sulfur-containing Σ = 3 (110) twist boundary in body-centred cubic Mo, 1.19 solute atoms per nm² by RPBE (remark: the same calculation in r2SCAN missed its lab check) => segregation energy at the most favorable segregation site, referenced to the lowest-energy bulk Mo site (negative means segregation is favorable) -0.52 eV